Pb4CdSeS2Te2 (space group C2/m) | DFT-PBEsol | formation energy from the elements -0.44 eV/atom
CrRh5 (space group Amm2) | DFT-HSE06 | V/N 13.1 Å³ per atom
cubic CeO<sub>2</sub>, C replacing O (C<sub>O</sub>), with 3.85% carbon | SCAN+rVV10 | total spin magnetic moment of the cell 2.001 μB | maximum site-projected spin moment 0.740 μB
In2B2As3Sb (space group Cm), (010) surface, 9.3 Å film | r²SCAN+SOC | IP 4.71 eV
PdCu<sub>2</sub>Se<sub>4</sub> (space group Imma, No. 74), neutral Se antisite on the Pd site (Se<sub>Pd</sub>), 28-site supercell | rev-vdW-DF2 | DOS within ~0.4 eV of E<sub>F</sub> 0.613 states/eV per atom
MoAl<sub>2</sub> (001) surface (space group Cmcm, No. 63), 11.0-Å-thick slab | DFT-r2SCAN | surface energy σ 2.39 J/m²
Bi<sub>3</sub>AsSe<sub>3</sub> (010) surface (space group P2<sub>1</sub>/m, No. 11), 8.4-Å-thick slab | DFT-PBEsol | IP 4.97 eV
HfSbTe (space group C2/m), neutral Te vacancy, 30-atom cell, from the pure elements | DFT-r2SCAN | formation energy 2.79 eV
Pt<sub>2</sub>S<sub>3</sub>Se (space group C2/m, No. 12) | HSE06+D3 | mean spacing of neighbouring layers 5.667 angstrom
RbAu3Se2 (space group P-3m1) | DFT-HSE06 | G<sub>VRH</sub> 3.74 GPa | VRH-averaged elastic modulus E 9.86 GPa | C<sub>11</sub> 15.69 GPa | C<sub>12</sub> 8.89 GPa | C<sub>13</sub> 6.64 GPa | C<sub>33</sub> 9.67 GPa
Mg4ScSe5 (space group I4/mmm), Ca substituting for Mg (site 2 of 2), 1 in 20 | TM | DOS within ~0.4 eV of E<sub>F</sub> 0.223 states/eV per atom
AgCu<sub>3</sub>In (space group P-1, No. 2), neutral Cu vacancy defect (v<sub>Cu</sub>) (site 1 of 4), vs. pure elements, 30 atoms/cell | DFT-PBEsol | formation energy 0.74 eV
BaSrCo<sub>4</sub>O<sub>6</sub> (space group C2/m, No. 12) | DFT-r2SCAN | V/N 13.9 Å³ per atom
Hg3Se2Te (space group Pmm2), Sb substituting for Te, 1 in 4 | DFT-HSE06 | calculated HOMO-LUMO energy gap ΔE<sub>HL</sub> 0.000 eV
Cs<sub>2</sub>NbCl<sub>4</sub>I<sub>2</sub> (100) surface (space group I4/mmm, No. 139), 7.7-Å-thick slab | DFT-r2SCAN | workfunction 4.38 eV
H<sub>2</sub>MnOCl<sub>2</sub> (100) surface (space group Pnma, No. 62), 4.4-Å-thick slab | PBEsol+U | IP 6.06 eV
PbSn<sub>2</sub>Te<sub>3</sub> (100) surface (space group Immm, No. 71), 9.0-Å-thick slab | DFT-r2SCAN | surface energy σ 0.20 J/m²
mullite-type Bi<sub>2</sub>Al<sub>4</sub>O<sub>9</sub>, Cr replacing Bi (Cr<sub>Bi</sub>), substituted fraction x = 1/4 | DFT-r2SCAN (remark: doubtful: two programs disagree under PBEsol) | maximum site-projected spin moment 2.447 μB
wolframite-type NiMoO4 (space group P2/c), Rh substituting for Ni, 1 in 4 | AM05 (remark: not the ground state) | total spin magnetic moment of the cell 5 μB | maximum site-projected spin moment 1.352 μB
WCrO<sub>4</sub> (space group Cmmm, No. 65), Bi replacing W (Bi<sub>W</sub>), substituted fraction x = 1/4 | DFT-PBEsol (remark: not the ground state) | DOS within ~0.4 eV of E<sub>F</sub> 0.287 states/eV per atom | spin polarisation of the electronic states near the Fermi level 36.25 % | total spin magnetic moment of the cell 12.45 μB | maximum site-projected spin moment 2.430 μB
LaPd<sub>4</sub>In<sub>2</sub> (101) surface (space group I4/mmm, No. 139), 4.4-Å-thick slab | optB88-vdW | workfunction 4.53 eV
Ag<sub>2</sub>GeSTe<sub>2</sub> (space group Cmc2<sub>1</sub>, No. 36) | HSEsol | calculated band gap 0.65 eV
Ti<sub>2</sub>InN (10-10) surface (space group P6<sub>3</sub>/mmc, No. 194), 13.2-Å-thick slab | r²SCAN+SOC | workfunction 3.65 eV
Y<sub>4</sub>HfN<sub>5</sub> (110) surface (space group I4/m, No. 87), 5.3-Å-thick slab | HSE12s | DOS within ~0.2 eV of E<sub>F</sub> 0.254 states/eV per atom
Sc2HfGe2 (space group P4/mbm), (100) surface, 3.6 Å film | HSEsol | workfunction 3.59 eV
Cd<sub>2</sub>SnO<sub>4</sub> (110) surface (space group Pbam, No. 55), 9.7-Å-thick slab | vdW-DF3-opt2 | EA 5.24 eV
Pb4Cd2S3Se3 (space group C2/m), (010) surface, 18.5 Å film | DFT-HSE06 | calculated smallest valence-to-conduction band gap at the same k-point 1.194 eV
LaPt<sub>2</sub>B<sub>2</sub>C (100) surface (space group I4/mmm, No. 139), 3.8-Å-thick slab | DFT-PBEsol | DOS within ~0.2 eV of E<sub>F</sub> 0.376 states/eV per atom
CoPtCu<sub>2</sub> (space group I-4m2, No. 119) | EAM (force field) | lowest zone-center optical phonon frequency (negative if imaginary) 144.6 cm⁻¹
rhombohedral BaTiO3 (space group R3m) | DFT-PBEsol | calculated largest E<sub>g</sub> near the Fermi energy 2.316 eV | calculated HOMO-LUMO energy gap ΔE<sub>HL</sub> 2.316 eV; vs lab value: BaTiO3 (P4mm): band gap = 3.4 eV (bulk)
MnGaSn (space group I4/mmm, No. 139) | PBEsol+SOC | DOS within ~0.2 eV of E<sub>F</sub> 0.516 states/eV per atom | maximum site-projected spin moment 2.307 μB | maximum magnitude of the site-projected orbital moment 0.031 μB
SrCuTeF (space group P4/nmm, No. 129), Sb replacing Te (Sb<sub>Te</sub>), substituted fraction x = 1/8 | DFT-r2SCAN | a-axis lattice constant 4.228 angstrom | length of lattice vector c 9.276 angstrom | avg. dopant–NN distance (4 neighbors) 2.569 angstrom | change in cell volume per atom 0.215 %